{"formula": "KCuH2Te2", "sg": "Pm", "xc": "DFT (PBE)", "average distance from the Cu site to its 10 nearest neighbors [angstrom]": 3.033}
{"formula": "Pd2Au3Cu2Si3", "sg": "P2/m", "xc": "DFT (PBEsol)", "average distance from the Cu site to its 10 nearest neighbors [angstrom]": 2.645}